1. NiMnO2(OH)2 (P-3m1): r2SCAN+rVV10 (remark: the magnetic order is undecided) net spin moment 0.04 μ_B/atom
2. LiZrAu2Sn2 (I-42d, tetragonal): DFT-r2SCAN net spin moment 0.00 μ_B/atom
3. NiAsP (Cc, monoclinic): DFT-PBE cell volume per atom 16.5 A^3/atom
4. LaPtSb (R3m): DFT-r2SCAN calculated density 9.29 g/cm^3, signed distance to the hull of all other phases (positive above) 38 meV atom⁻¹, atomization energy per atom 5.35 eV atom⁻¹, total density of states (TDOS) at E_F 0.02 per eV per atom
5. Li3Hg (P4_122, tetragonal): DFT-r2SCAN calculated density 5.20 g/cm^3, signed distance to the hull of all other phases (positive above) 40 meV atom⁻¹, atomization energy per atom 1.54 eV atom⁻¹, total density of states (TDOS) at E_F 0.34 per eV per atom
6. BaHgCrF4 (Cccm, orthorhombic): r2SCAN+U net spin moment 0.00 μ_B/atom
7. RbTl4Br5 (P4/mmm): rev-vdW-DF2 enthalpy of formation -1.04 eV atom⁻¹
8. Sc2Rh7Zn7 (R-3m, rhombohedral): DFT-r2SCAN net spin moment 0.00 μ_B/atom
9. Sr2CoO3Cl (I4mm): DFT-HSE06 net spin moment 0.00 μ_B/atom
10. TiFeCo2 (Fm-3m, cubic), transition: Curie: PBE force theorem, mean field MFA Curie temperature from force-theorem J_ij 1418 K
11. RbCu3O2 (P-3m1, trigonal): DFT-r2SCAN calculated density 4.39 g/cm^3, signed distance to the hull of all other phases (positive above) 8 meV atom⁻¹, atomization energy per atom 3.80 eV atom⁻¹
12. Cu2ZnTcO6 (P-1, triclinic): r2SCAN+rVV10 cell volume per atom 11.2 A^3/atom
13. EuGa2 (Fd-3m, cubic): DFT-PBE net spin moment 0.00 μ_B/atom
14. MnAu (P4/nmm): DFT-r2SCAN cell volume per atom 16.4 A^3/atom
15. Rb2MoO4 (R3m, rhombohedral): r2SCANh computed band-gap energy 5.62 eV
16. Ca2Sn (P-62m, hexagonal): the RPA on formation and cohesion (on PBEsol's orbitals) RPA cohesive energy 2.70 eV atom⁻¹